Simulation summary

crystal, symmetry, method, electronic DOS at the Fermi energy [per eV per atom]
MgPd4In3, I4/mmm, r2SCAN meta-GGA, 0.31
tetragonal Y5Rh2Zn, I4/mcm, r2SCAN meta-GGA, 0.69
tetragonal Ba2Au4Ga3Sn, P-4m2, r2SCAN meta-GGA, 0.56
Ti4AuZnN2, P-6m2, r2SCAN meta-GGA, 0.38
hexagonal YbC6, P63/mmc, r2SCAN meta-GGA, 0.25
tetragonal Y5Ir2Ag, I4/mcm, r2SCAN meta-GGA, 0.65
trigonal Ca2CuAu6, P-3m1, r2SCAN meta-GGA, 0.42
hexagonal Mg3PdIn3, P63/mmc, r2SCAN meta-GGA, 0.31
orthorhombic Ba6Ge5N2, Pmmn, r2SCAN meta-GGA, 0.19
Cu2O2F, C2/c, r2SCAN meta-GGA, 0.14
tetragonal BaPdAuGaSn, P4/nmm, r2SCAN meta-GGA, 0.33
tetragonal Sr2Pd3PtIn4, P-4m2, r2SCAN meta-GGA, 0.47